Simulation summary

DFT (PBEsol) gives AlIn₅SbAs₅ in P1, #1 a G_Hill of 23.58 GPa, an E_Hill of 61.07 GPa, an ω_max(Γ) of the simulation cell of 311.6 1/cm, an enthalpy of mixing ΔH_mix from the Cm end members In₆SbAs₅ and Al₆SbAs₅ of 4.829 meV per atom, a VRH Poisson's ratio of 0.295 and a Vickers hardness predicted by an empirical model of 3.561 GPa.
DFT (PBEsol) predicts that B₃N₂P in Imm2, #44 has a vt (polycrystal) of 8.711 km/s and a θD from the mean sound velocity of 1446 K.
r2SCAN meta-GGA gives Sr₂MgS₃ in P3̄m1, #164 an E_f of -2.15 eV atom⁻¹.
PBEsol+DMFT predicts that ZrNbSiC in P6̄m2, #187 has a largest screened d-shell local moment in the paramagnetic phase of 0.063 μ_B, an instantaneous d-shell moment (maximum over sites) of 1.696 μ_B and a mass enhancement factor of 1.042.
r2SCAN meta-GGA gives Li₃Sc₃Ag₃Al₂Ga in Imm2, #44 an a of 4.554 Å, a cell parameter along the b axis of 13.67 Å, a unit-cell edge length c of 6.443 Å, a density ρ of 4.994 g cm⁻³, an avg. NN distance rNN of 2.770 Å and a minimum first-shell coordination distance d_min of Ga of 2.766 Å.
DFT (PBEsol) gives HfAgZn in P-6m2 a volume of 17.0 Å3/atom.
r2SCAN meta-GGA predicts that Ba₂N₂H in C2/c, #15 ((001) in-plane biaxial strain of +2%, no out-of-plane cell relaxation) has an avg. NN distance rNN of 2.133 Å, a minimum first-shell coordination distance d_min of N of 1.280 Å and a longest N–neighbour distance in the first coordination sphere of 1.280 Å.
DFT (PBEsol) gives SrGaAlTeSe₃ in Aem2, #39 a calculated energy gap of 1.32 eV.
r2SCAN+D4 predicts that Ba2CaSiO5 in P-42m (remark: doubtful: the cell and its end members may not have kept one structure) has an enthalpy of mixing ΔH_mix from the P4̄3m end members Ba₃SiO₅ and Ca₃SiO₅ of 61.56 meV per atom.
As measured, GeS (orthorhombic, Pnma) has a band gap of 1.65 eV (direct). mBEEF predicts that GeS in R-3m has a calculated energy gap of 0.43 eV.
In experiments on unstrained ZnSe0.5Te0.5 (alloy, F-43m), the band gap is 2.3 eV. HSE06 hybrid DFT gives ordered ZnSe₀.₅Te₀.₅ in R3m, #160 ((0001) in-plane biaxial strain of +3%, no out-of-plane cell relaxation) a calculated energy gap of 1.44 eV.
SG4 predicts that Y₂InP in R3̄m, #166 has a volume of 25.3 Å3/atom.